Simulation summary

1. InGa2Sb3 (P63mc, No. 186): SevenNet-l3i5+D3(BJ) (machine-learned potential) C44 12.05 GPa, νH 0.333, empirical-model Hv 2.155 GPa, polycrystalline P-wave velocity 3.187 km/s, polycrystalline transverse sound velocity 1.595 km/s, Debye temperature derived from elastic moduli 170.4 K
2. In3Al2GaS6, sheet: LDA (remark: doubtful) conduction band minimum below the vacuum level 4.82 eV
3. Nb3VO8 (Cmmm, No. 65): rSCAN magnetization M 0.33 μB/atom
4. Zr6FeTeS (P-6, No. 174): PBEsol density of states N(E) averaged over approximately EF ± 0.2 eV 0.847 states/eV per atom
5. MnNbSb2 (P-3m1, No. 164): PBE calculated bandgap energy 0.00 eV
6. KBiHf2O6 (Amm2, No. 38): PET-OMAD-S (machine-learned potential) volume 14.0 Å³/atom
7. SiGe (P3m1, No. 156): r2SCAN hole effective mass (harmonic mean over directions) 0.140 m_e
8. PbZnNCl (P3m1, No. 156): PBE+D3(BJ) (remark: doubtful: the cell is unstable against strain in DFT) C11 66.82 GPa, C12 23.81 GPa, C13 6.63 GPa, C33 31.84 GPa, C44 -5.81 GPa